Q: What does r²SCAN+rVV10 give for a free-standing (112) film of 8 cation layers cut from tetragonal (P42/nmc) Hf0.5Zr0.5O2 (indexed on a 3.6 × 3.6 × 5.2 Å cell, Hf and Zr in alternate planes, with 1 NH3 taken up on each face per 37 Å² cell) (remark: not checked against measurements; it may have no barrier to the lower form; only metastable)?
A: The surface stress along the cell's 5.06 Å edge (positive if tensile) is -1.94 N/m, the surface stress perpendicular to the cell's 5.06 Å edge (positive if tensile) is 2.77 N/m and the magnitude of the shear surface stress along the cell's 5.06 Å edge is 0.99 N/m.